Computed values

Q: What does GGA-PBEsol give for Ta2VPd9 (P-3m1, no. 164)?
A: The energy of mixing from VPd3 and TaPd3 in the Pm-3m structure is -60.42 meV/atom, the Poisson's ratio (Hill average) is 0.315, the longitudinal speed of sound in a polycrystal is 5.196 km/s, the transverse speed of sound in a polycrystal is 2.702 km/s and the elastic Debye temperature is 366.8 K.